Calculated properties

compound	system	theory	remark	quadrupole coupling eQVzz/h of ⁶⁹Ga [MHz]
wurtzite GaN	titanium interstitial defect, charge +2, spin 1, about C3v symmetry, nucleus: Ga with 4 N at 1.90 to 2.03 Å and 1 Ti at 2.65 Å, 2.65 Å from the atom with the most spin, mean of 3 alike	PBEsol on HSE06 geometries	the sign means little, as η is near 1	27.7